First-principles data

| formula | space group | method | bulk elastic modulus [GPa] |
|---|---|---|---|
| Ba2NF | #164 | r2SCAN+rVV10 | 54 |